According to PBE+D3(BJ), InCuF2Cl2 (space group P4mm) (on the lattice of LuCuF2Cl2) has a density of states within about 0.2 eV of the Fermi level of 0.239 states/eV per atom.